Calculated properties

At the PBEsol level, the Al2PSb(010) surface [Pmc21, #26] (t_film = 14.2 Å) shows a surface energy γ of 0.62 J/m^2.
According to r²SCAN+SOC, the TaMo8(100) surface [I4/mmm, #139] (t_film = 9.4 Å) has a surface energy γ of 3.58 J/m^2.